Relaxed structures from a DFT study of AlCl3 adsorbed on Al-terminated γ-TiAl(110) precovered with 4.4 N(CH3)2 per nm²

They can include metastable forms and reference structures, such as a clean host or a free molecule. Learned potentials proposed many of the starting structures, and made any amorphous part.

A slab (Al48C12H36N6Ti36), relaxed in rev-vdW-DF2 with the first 48 atoms held:
138
Lattice="12.1905 0 0 -4.0635 11.2331 0 0 0 27.5" pbc="T T F"
Al 0 1.404 6
Al 4.064 1.404 6
Al 8.127 1.404 6
Al 0 4.212 6
Al 4.064 4.212 6
Al 8.127 4.212 6
Al 0 7.021 6
Al 4.064 7.021 6
Al 8.127 7.021 6
Al 0 9.829 6
Al 4.064 9.829 6
Al 8.127 9.829 6
Ti 2.032 0 7.404
Ti 6.095 0 7.404
Ti 10.159 0 7.404
Ti 2.032 2.808 7.404
Ti 6.095 2.808 7.404
Ti 10.159 2.808 7.404
Ti -2.032 5.617 7.404
Ti 2.032 5.617 7.404
Ti 6.095 5.617 7.404
Ti -2.032 8.425 7.404
Ti 2.032 8.425 7.404
Ti 6.095 8.425 7.404
Al 0 1.404 8.808
Al 4.064 1.404 8.808
Al 8.127 1.404 8.808
Al 0 4.212 8.808
Al 4.064 4.212 8.808
Al 8.127 4.212 8.808
Al 0 7.021 8.808
Al 4.064 7.021 8.808
Al 8.127 7.021 8.808
Al 0 9.829 8.808
Al 4.064 9.829 8.808
Al 8.127 9.829 8.808
Ti 2.032 0 10.212
Ti 6.095 0 10.212
Ti 10.159 0 10.212
Ti 2.032 2.808 10.212
Ti 6.095 2.808 10.212
Ti 10.159 2.808 10.212
Ti -2.032 5.617 10.212
Ti 2.032 5.617 10.212
Ti 6.095 5.617 10.212
Ti -2.032 8.425 10.212
Ti 2.032 8.425 10.212
Ti 6.095 8.425 10.212
Al -0.016 1.427 11.637
Al 4.09 1.384 11.602
Al 8.106 1.397 11.634
Al 0.015 4.169 11.627
Al 4.067 4.229 11.597
Al 8.114 4.25 11.63
Al -0.002 7.009 11.605
Al 8.158 6.99 11.631
Al 4.044 7.057 11.629
Al -0.024 9.838 11.605
Al 4.071 9.801 11.64
Al 8.142 9.844 11.64
Ti 2.153 2.789 12.927
Ti 2.008 0.01 13.024
Ti 6.095 2.826 13.025
Ti 9.984 2.826 13.038
Ti -1.854 5.593 13.028
Ti 2.018 5.615 13.049
Ti 5.981 5.647 12.962
Ti 1.899 8.418 12.978
Ti 6.234 8.428 12.97
Ti 2.066 11.189 13.027
Ti 10.133 0.023 13.069
Ti -2.03 8.394 13.069
Al 4.108 1.385 14.311
Al 4.065 4.212 14.342
Al -0.054 9.864 14.302
Al -0.046 1.41 14.371
Al 0.094 4.158 14.412
Al 8.114 4.245 14.427
Al 4.023 7.011 14.416
Al 8.155 7.005 14.425
Al 4.133 9.815 14.416
Al 8.061 1.399 14.744
Al 8.022 9.863 14.651
Al -0.006 7.032 14.76
N 4.079 8.419 15.848
N 0.139 2.732 15.861
N 8.076 5.617 15.901
H 2.247 2.703 16.127
H 10.261 3.014 16.091
H 5.967 5.709 16.145
H 1.982 8.603 16.07
H -2.012 5.612 16.227
H 2.066 11.035 16.23
H 6.171 8.368 16.278
N 7.565 1.316 16.547
H -2.284 8.8 16.477
N 8.193 9.997 16.496
N 0.133 7.036 16.621
C 1.335 2.513 16.708
C 11.136 2.825 16.727
H 0.754 5.033 16.702
C 2.865 8.412 16.684
C 6.87 5.572 16.755
C 9.249 5.676 16.804
C 5.206 8.404 16.798
H 6.468 11.126 16.927
C 6.425 0.543 16.986
H -0.195 9.093 16.989
H 1.374 1.474 17.077
H 5.534 1.192 17.17
H 2.751 7.431 17.175
C -2.88 9.401 17.178
H 10.966 1.9 17.29
H 8.706 2.93 17.287
H 6.794 4.603 17.276
H -0.947 3.651 17.447
C 0.534 5.875 17.373
H 9.253 6.627 17.362
H 5.163 9.31 17.419
C 7.343 10.687 17.431
H 9.212 4.856 17.54
H 6.921 6.368 17.516
H 5.115 7.535 17.471
C -0.045 8.145 17.53
H 2.945 9.183 17.466
C 8.004 2.164 17.632
H 1.321 3.189 17.58
H -2.209 10.163 17.632
H 6.634 0.016 17.94
H 11.953 0.258 17.966
H 1.456 6.057 17.969
H 8.975 8.742 18.01
H 7.148 2.684 18.112
H -0.244 5.558 18.102
H -0.913 7.995 18.205
H 0.838 8.273 18.19
H 6.979 10.001 18.225
H 8.504 1.582 18.438
